wurtzite ZnS (P63mc), on the r2SCAN structure by G0W0 from PBE → calculated energy gap 3.5 eV; vs experiment: band gap 3.91 eV (2H, 2 K, gap at Gamma)
anatase (titanium dioxide) by LDA → unit-cell edge length a 3.740 Å, unit-cell edge length c 9.455 Å; vs experiment: a = 3.784, c = 9.507 Å (anatase)